gallium(III) nitride, substitutional As impurity at the N site adjacent to a substitutional B impurity at the Ga site, charge +1, spin 1/2, about Cs symmetry, nucleus: Ga with 3 N at 1.92 to 1.93 Å and 1 As at 2.31 Å, 2.31 Å from the atom with the most spin, mean of 2 alike | HSE06 (remark: the isotropic part lacks core polarization) | A_iso(⁶⁹Ga): -34.8 MHz | anisotropic part (A∥ − a_iso)/2 of the ⁶⁹Ga hyperfine interaction: 4.71 MHz